Computed values

According to HISS, the (110) orthorhombic CuY2O4 surface in Cmce (t_film = 9.8 Å) has a calculated band gap of 1.04 eV.
According to HSE06+D3(BJ), a free-standing 2D crystal of monoclinic SnIrS4 in C2/m (2 layers thick) has a work function of 6.78 eV.
At the r2SCAN meta-GGA level, the (11-20) surface of RbLiPdF6 in P312 (7.9 Å film) shows a surface energy of 0.91 J/m².
According to r2SCAN meta-GGA, Ir incorporated on the Fe sublattice in trigonal Fe2RuSr3O9 in P-3m1 (1 out of 6) has a density of states within about 0.4 eV of the Fermi level of 0.200 states/eV per atom, a spin polarisation near the Fermi level of 6.39 %, a net spin moment of the cell of 32.37 μB and a largest spin moment on one atom of 3.678 μB.